According to SevenNet-0 (machine-learned potential), tetragonal Hf5Mn4Ru (#123) (remark: without LO-TO splitting) has a highest-frequency Γ mode without LO–TO splitting of 190 1/cm.